Calculated properties

| compound | case | theory | remark | reaction energy ΔEr with non-interacting reactants and non-interacting products [eV] |
|---|---|---|---|---|
| Si DB backed by three C atoms near the 4H-SiC(0001)/Al2O3 interface | 0.8 Å into the 4H-SiC from interface 1, the Si face, (0001), of 4H-SiC against Al2O3, total charge 0, reaction: Si• + HCl → Si-Cl + H | RPBE | one path at one site in one model; not checked against measurements | 0.95 |
| threefold-coordinated Si atom with one dangling bond and three Si neighbours, near the interface between HfO2 and Si(001) | 0.6 Å into the Si from interface 1, the upper (001) face of Si against HfO2, total charge 0, reaction: Si• + HCl → Si-Cl + H | HSE06 | one path at one site in one model; the bonds that change differ from those named; not checked against measurements | 1.51 |
| a Ge dangling bond (backed by two Ge and one O) near the interface of SiO2 on Ge(001) | 0.6 Å into the Ge from interface 1, total charge 0, reaction: Ge• + HCl → Ge-Cl + H | r2SCAN | one path at one site in one model; an end point may not be fully relaxed; may include a change elsewhere in the stack; not checked against measurements | 1.77 |
| a Ge dangling bond (backed by three Si) near the interface of SiO2 on relaxed Si0.75Ge0.25(001) | 0.5 Å into the Si0.75Ge0.25 from interface 2, total charge 0, reaction: Ge• + HCl → Ge-Cl + H | RPBE | one path at one site in one model; not checked against measurements | 1.76 |
| SiO2 on Si(110) | Si dangling bond (backed by three Si, a centre of the Pb family) near the interface, 0.7 Å into the Si from interface 2, total charge 0, reaction: Si• + H2 → Si-H + H | r²SCAN+rVV10 | one path at one site in one model; the same calculation in HSE06 missed its lab check | 1.26 |
| near-interface N dangling bond back-bonded to three Ga for Si3N4 on polar GaN faces | 0.9 Å into the GaN from interface 2, the N face, (000-1), of GaN against Si3N4, total charge 0, reaction: N• + H2 → N-H + H | r2SCAN | one path at one site in one model; not checked against measurements | 0.05 |
| an N dangling bond (backed by two Ga and one Al) near the interface of Si3N4 on the polar faces of Al0.25Ga0.75N | 0.8 Å into the Al0.25Ga0.75N from interface 2, the N face, (000-1), of Al0.25Ga0.75N against Si3N4, total charge 0, reaction: N• + H2 → N-H + H | LC-ωPBE | one path at one site in one model; not checked against measurements | -0.43 |
| a Si dangling bond (backed by three Si) near the interface of HfSiO4 on Si(001) | 0.5 Å into the Si from interface 2, the lower (001) face of Si against HfSiO4, total charge 0, reaction: Si• + H2 → Si-H + H | HISS | one path at one site in one model; an end point may not be fully relaxed; the same calculation in HSE06 missed its lab check | 1.01 |
| threefold-coordinated Ge atom with one dangling bond and three Ge neighbours, near the interface between GeO2 and Ge(110) | 0.8 Å into the Ge from interface 2, total charge 0, reaction: Ge• + H2 → Ge-H + H | HISS | one path at one site in one model; not checked against measurements | 1.37 |
| N dangling bond (backed by two Si) near the interface of Si3N4 on Si(001) | 0.4 Å into the Si from interface 1, total charge 0, reaction: N• + H2 → N-H + H | LC-ωPBE | one path at one site in one model; not checked against measurements | 0.00 |
| a Ga dangling bond (backed by three N) near the interface of SiO2 on the polar faces of GaN | 0.7 Å into the GaN from interface 1, the Ga face, (0001), of GaN against SiO2, total charge 0, reaction: Ga• + H2 → Ga-H + H | RPBE | one path at one site in one model; not checked against measurements | 1.58 |
| Si₂Ge-back-bonded Ge dangling bond near the interface of SiO2 with strain-free Si0.5Ge0.5(001) | 0.5 Å into the Si0.5Ge0.5 from interface 2, total charge 0, reaction: Ge• + HCl → Ge-Cl + H | RPBE | one path at one site in one model; not checked against measurements | 1.78 |
| Si4O5N2 on Si(001) | Si dangling bond (backed by three Si, a model of the Pb1 centre) near the interface, 1.0 Å into the Si from interface 2, total charge 0, reaction: Si• + H2 → Si-H + H | r2SCAN | one path at one site in one model; the same calculation in HSE06 missed its lab check | 1.32 |
| a Ga dangling bond (backed by three As) near the interface of HfO2 on GaAs(110) | 1.0 Å into the GaAs from interface 1, the upper (110) face of GaAs against HfO2, total charge 0, reaction: Ga• + H2 → Ga-H + H | RPBE | one path at one site in one model; not checked against measurements | 1.73 |